r2SCAN run on a-InGaZnO4 at a low density of 5.24 g/cm³, O atom (bonded to 3 In; to 3 In and 1 Zn without the defect; 1.99 Å from the defect) at interstitial H (charge -1; as a hydroxyl; nearest metals Zn at 2.5 Å, Ga at 2.5 Å, In at 2.6 Å, In at 2.7 Å and Zn at 3.0 Å) (remark: such values missed their lab check; a learned potential made the glass; metals trap two of the electrons, and in HSE06 such forms are almost never as stable as charge +1; includes a lasting rearrangement of the glass) finished: C_Q(¹⁷O) = 3.01 MHz, EFG asymmetry parameter η = 0.45